Simulation summary

When Mo replacing Zr in N3Ti2Zr (I4/mmm) (substituted fraction x = 1/5) is calculated with optB88-vdW, the density of states within about 0.4 eV of the Fermi level is 0.412 states/eV per atom.
We ran GGA-PBEsol on Cl replacing S in SSiTh (I4/mmm) (substituted fraction x = 1/10) and found that its density of states within about 0.4 eV of the Fermi level is 0.262 states/eV per atom.